First-principles data

r2SCAN predicts that Cu$_2$ZnSnSe$_2$S$_2$ (C2, No. 5) has a shear modulus of 29 GPa and a Young's modulus of 77 GPa. the study of adsorption in BEEF-vdW (on RPBE's structures) gives the (111) facet of Nb$_3$Cr$_3$C (Fd$\bar{3}$m, No. 227) a spread of the adsorption energy of H over BEEF-vdW's ensemble of 0.05 eV, a spread of the adsorption energy of N over BEEF-vdW's ensemble of 0.24 eV and a spread of the adsorption energy of H less that of N over BEEF-vdW's ensemble of 0.24 eV. r2SCAN gives Cu$_{16}$OsMo$_7$O$_{32}$ (P1, No. 1) (remark: the magnetic order is undecided) a largest atomic moment of 0.60 μB and a magnetisation of 0.03 T. HSE06 gives BaP$_{10}$ (Cmc2$_1$, No. 36) a net magnetic moment of 0.00 μB/atom. r2SCAN gives the (10$\bar{1}$1) facet of Sr$_3$Ga$_2$O$_6$ (R$\bar{3}$m, No. 166) (remark: may be polar) a surface energy of 1.18 J/m2. r2SCAN gives Ti2Sn (P63/mmc) a bulk modulus of 122 GPa. r2SCAN+U gives the (001) facet of SrV$_4$O$_9$ (P4/n, No. 85) an adsorption energy of H on an anion of 0.09 eV. r2SCAN+rVV10 predicts that Pt$_2$Te (P6$_3$/mmc, No. 194) has a density of 14.83 g/cm³, an energy above competing phases of 66 meV/atom, a cohesive energy of 5.10 eV/atom and a states at Fermi level of 0.49 per eV per atom. derived from HSE06, and from the study of doping limits (r2SCAN+rVV10, against HSE06's band edges) predicts that MgHg$_2$CdS$_4$ (I$\bar{4}$2m, No. 121) has a span between the two doping limits of 1.69 eV. r2SCAN+rVV10 gives the (102) surface of LiLaBi2 (P4/nmm) a work function of 3.62 eV. HSE06 gives diaspore-type scandium oxyhydroxide a calculated band gap of 6.55 eV. HSE06 predicts that MgBe$_2$Te$_3$ (Cmc2$_1$, No. 36) has a calculated band gap of 3.13 eV.